- trigonal SrCu6 (space group P-31m, no. 162): r2SCAN meta-GGA calculated band gap 0.00 eV